Computed values

| crystal | symmetry | theory | result |
|---|---|---|---|
| Fe3Co | P4/mmm | r2SCAN | fully quasi-harmonic mean linear thermal expansivity at T = 300 K computed with r2SCAN 10.8 ppm/K; fraction of the positive contribution to thermal expansion canceled by modes with negative Grüneisen parameters at 300 K (r2SCAN) 0.00 % |
| K2NiF4-type Ba2SnO4 | - | r2SCAN | fully quasi-harmonic mean linear thermal expansivity at T = 300 K computed with r2SCAN 11.1 ppm/K; fraction of the positive contribution to thermal expansion canceled by modes with negative Grüneisen parameters at 300 K (r2SCAN) 0.00 %; lowest principal thermal expansivity at 300 K from r²SCAN 10.4 ppm/K; largest principal thermal expansion coefficient at 300 K calculated with r2SCAN 10.6 ppm/K |
| Th2Zn17-type Sm2Fe15Al2 | R-3m | r2SCAN | fully quasi-harmonic mean linear thermal expansivity at T = 300 K computed with r2SCAN 12.2 ppm/K; fraction of the positive contribution to thermal expansion canceled by modes with negative Grüneisen parameters at 300 K (r2SCAN) 0.00 % |
| MoRhP | Pnma | r2SCAN | fully quasi-harmonic mean linear thermal expansivity at T = 300 K computed with r2SCAN 7.2 ppm/K; fraction of the positive contribution to thermal expansion canceled by modes with negative Grüneisen parameters at 300 K (r2SCAN) 0.00 % |